DFT results

formula & space group & method & Y–neighbour distance averaged over the 7 closest atoms [Å] \\
\hline
Y2C3N6 & C2/m & r2SCAN & 2.429 \\